First-principles data

We ran B2GP-PLYP-D3(BJ)//ωB97X-D3(BJ) on the gas-phase dissociative electron attachment e⁻ + ZrMeF → ZrF⁻ + CH3 (remark: not checked against measurements; a ground state's spin is unsure; spin-contaminated) and found that its 0 K thermochemical limit for the reaction is 2.21 eV.
When the gas-phase dissociative ionization e⁻ + SeCl(OiPr) → Se(OiPr) + Cl⁺ + 2 e⁻ is calculated with PBE0-D3(BJ)//ωB97X-D3(BJ) (remark: not checked against measurements), the 0 K thermochemical limit for the reaction is 15.64 eV.
We ran ωB97M-V//ωB97X-D3(BJ) on electron-impact ion-pair formation from gas-phase FeO₂ giving FeO⁺ and O⁻ (remark: not checked against measurements; unsure, as CCSD(T) disagrees; a ground state's spin is unsure) and found that its 0 K thermochemical limit for the reaction is 10.80 eV.
We ran CCSD(T)//ωB97X-D3(BJ) on the gas-phase DEA channel GeF(OH)₂ + e⁻ → GeF(OH) + OH⁻ (remark: not checked against measurements) and found that its 0 K thermochemical limit for the reaction is 0.21 eV.
When the gas-phase ion-pair formation e⁻ + SiMe(OEt) → SiMe⁺ + OEt⁻ + e⁻ is calculated with CCSD(T)//ωB97X-D3(BJ) (remark: not checked against measurements), the 0 K thermochemical limit for the reaction is 10.11 eV.
When the gas-phase EI fragmentation ReBr₂ + e⁻ → [ReBr]⁺ + Br + 2e⁻ is calculated with PBE0-D3(BJ)//ωB97X-D3(BJ) (remark: not checked against measurements), the 0 K thermochemical limit for the reaction is 11.71 eV.
We ran r2SCAN-D4//ωB97X-D3(BJ) on the gas-phase ion-pair formation e⁻ + MnCpF → MnF⁺ + Cp⁻ + e⁻ (remark: not checked against measurements) and found that its 0 K thermochemical limit for the reaction is 9.53 eV.
When gas-phase negative ion formation via e⁻ + CClBr → CCl⁻ + Br is calculated with CCSD(T)//ωB97X-D3(BJ) (remark: not checked against measurements), the 0 K thermochemical limit for the reaction is 1.42 eV.
We ran PBE0-D3(BJ)//ωB97X-D3(BJ) on the gas-phase ion-pair formation e⁻ + SbMe2 → SbMe⁺ + CH3⁻ + e⁻ (remark: not checked against measurements) and found that its 0 K thermochemical limit for the reaction is 10.30 eV.
When the gas-phase ion-pair formation e⁻ + SiMe3(SMe) → SiMe3⁺ + SMe⁻ + e⁻ is calculated with CCSD(T)//ωB97X-D3(BJ) (remark: not checked against measurements), the 0 K thermochemical limit for the reaction is 8.32 eV.
When the gas-phase EI fragmentation CF₂I₂ + e⁻ → [CFI₂]⁺ + F + 2e⁻ is calculated with B2GP-PLYP-D3(BJ)//ωB97X-D3(BJ) (remark: this method's mean absolute error is over its lab check's limit), the 0 K thermochemical limit for the reaction is 12.21 eV.
We ran r2SCAN-D4//ωB97X-D3(BJ) on the gas-phase dissociative ionization e⁻ + GaMe3(SMe2) → GaMe3 + Me2S⁺ + 2 e⁻ (remark: not checked against measurements) and found that its 0 K thermochemical limit for the reaction is 8.98 eV.
We ran ωB97M-V//ωB97X-D3(BJ) on the gas-phase dissociative ionization e⁻ + Mo(EtCp)(CO)(NO) → Mo(EtCp)(CO) + NO⁺ + 2 e⁻ (remark: not checked against measurements; far from the other functionals) and found that its 0 K thermochemical limit for the reaction is 12.36 eV.
When the gas-phase dissociative electron attachment e⁻ + RhCp(C2Me2) → Rh(C2Me2)⁻ + Cp (C2Me2: 2-butyne) is calculated with ωB97M-V//ωB97X-D3(BJ) (remark: not checked against measurements), the 0 K thermochemical limit for the reaction is 3.38 eV.
We ran PBE0-D3(BJ)//ωB97X-D3(BJ) on the gas-phase ion-pair formation e⁻ + MoCpMe2 → MoMe2⁺ + Cp⁻ + e⁻ (remark: not checked against measurements; a ground state's spin is unsure) and found that its 0 K thermochemical limit for the reaction is 8.85 eV.
We ran PBE0-D3(BJ)//ωB97X-D3(BJ) on the gas-phase dissociative ionization e⁻ + MgCl(OiPr) → Mg(OiPr) + Cl⁺ + 2 e⁻ (remark: not checked against measurements) and found that its 0 K thermochemical limit for the reaction is 17.62 eV.
When the gas-phase ion-pair formation e⁻ + Hf(NH2)2(NMe2)2 → Hf(NH2)2(NMe2)⁺ + NMe2⁻ + e⁻ is calculated with ωB97M-V//ωB97X-D3(BJ) (remark: not checked against measurements), the 0 K thermochemical limit for the reaction is 9.19 eV.
We ran CCSD(T)//ωB97X-D3(BJ) on the gas-phase ion-pair formation e⁻ + CNMe → NMe⁺ (rearranged) + C⁻ + e⁻ (parent molecule: methyl isocyanide) (remark: not checked against measurements) and found that its 0 K thermochemical limit for the reaction is 15.06 eV.
When the gas-phase dissociative electron attachment e⁻ + c-Si5H10 → H9Si5⁻ (SMILES [SiH]1[SiH2][SiH2][SiH2][SiH2]1) + H (parent molecule: cyclopentasilane) is calculated with ωB97M-V//ωB97X-D3(BJ) (remark: not checked against measurements), the 0 K thermochemical limit for the reaction is 1.20 eV.
We ran PBE0-D3(BJ)//ωB97X-D3(BJ) on O⁻ production by DEA to gas-phase ZrO(OH)₂ with Zr(OH)₂ as the neutral fragment (remark: not checked against measurements; a ground state's spin is unsure) and found that its 0 K thermochemical limit for the reaction is 5.94 eV.
We ran PBE0-D3(BJ)//ωB97X-D3(BJ) on the gas-phase dissociative ionization e⁻ + Ru(PhEt)(cod) → Ru(PhEt) + cod⁺ + 2 e⁻ (PhEt: ethylbenzene, cod: 1,5-cyclooctadiene) (remark: not checked against measurements; the double hybrid and the other functionals disagree) and found that its 0 K thermochemical limit for the reaction is 12.05 eV.
We ran ωB97M-V//ωB97X-D3(BJ) on the gas-phase dissociative ionization e⁻ + SiMe2(NCO) → SiMe(NCO)⁺ + CH3 + 2 e⁻ (remark: not checked against measurements) and found that its 0 K thermochemical limit for the reaction is 10.60 eV.
We ran ωB97M-V//ωB97X-D3(BJ) on the gas-phase dissociative electron attachment e⁻ + AlCl2(OtBu) → AlCl(OtBu) + Cl⁻ (remark: not checked against measurements) and found that its 0 K thermochemical limit for the reaction is 1.54 eV.
When H⁻ production by DEA to gas-phase TaH₂Cl with TaHCl as the neutral fragment is calculated with PBE0-D3(BJ)//ωB97X-D3(BJ) (remark: not checked against measurements; a ground state's spin is unsure), the 0 K thermochemical limit for the reaction is 2.54 eV.
When gas-phase negative ion formation via e⁻ + ZrCl₄(C₂H₄) → ZrCl₃(C₂H₄)⁻ + Cl is calculated with B2GP-PLYP-D3(BJ)//ωB97X-D3(BJ) (remark: not checked against measurements), the 0 K thermochemical limit for the reaction is 1.59 eV.
When the gas-phase dissociative ionization e⁻ + MoO2(acac)2 → MoO2(acac) + acac⁺ (rearranged) + 2 e⁻ (acac: acetylacetonato) is calculated with ωB97M-V//ωB97X-D3(BJ) (remark: not checked against measurements), the 0 K thermochemical limit for the reaction is 11.34 eV.
When Cl⁻ production by DEA to gas-phase CCl₂ with CCl as the neutral fragment is calculated with CCSD(T)//ωB97X-D3(BJ) (remark: not checked against measurements), the 0 K thermochemical limit for the reaction is -0.26 eV.
We ran r2SCAN-D4//ωB97X-D3(BJ) on the gas-phase DEA channel CuF(NH₂) + e⁻ → CuF + NH₂⁻ (remark: not checked against measurements; the double hybrid and the other functionals disagree) and found that its 0 K thermochemical limit for the reaction is 2.56 eV.
We ran r2SCAN-D4//ωB97X-D3(BJ) on Cu–S bond cleavage on electron attachment to gas-phase CuS giving S⁻ and neutral Cu (remark: not checked against measurements) and found that its 0 K thermochemical limit for the reaction is 1.05 eV.
When the gas-phase dissociative ionization e⁻ + Si(OH)(OEt)3 → Si(OH)(OEt)2⁺ + OEt + 2 e⁻ is calculated with ωB97M-V//ωB97X-D3(BJ) (remark: not checked against measurements; a structure keeps a stray imaginary mode), the 0 K thermochemical limit for the reaction is 11.28 eV.
We ran CCSD(T)//ωB97X-D3(BJ) on gas-phase negative ion formation via e⁻ + GeF₂Br → GeFBr⁻ + F (remark: not checked against measurements) and found that its 0 K thermochemical limit for the reaction is 1.89 eV.
We ran PBE0-D3(BJ)//ωB97X-D3(BJ) on the gas-phase ion-pair formation e⁻ + AlH(NEt2) → AlH⁻ + NEt2⁺ (rearranged) + e⁻ (remark: not checked against measurements) and found that its 0 K thermochemical limit for the reaction is 7.31 eV.